DFT results

## MgSi2C2 (P-6m2)
DFT-r2SCAN results
density ρ: 3.05 g/cm^3
decomposition energy (negative if stable): 166 meV per atom
E_coh: 5.33 eV/atom

## Os3O8 (Cmmm)
DFT-r2SCAN results
bulk modulus: 249 GPa

## Ga3AsSe2 (P3m1)
r2SCAN+rVV10 results
magnetization M: 0.00 μB per atom

## KAuS (Pnma)
r2SCAN+rVV10 results
G: 6 GPa
Young modulus: 16 GPa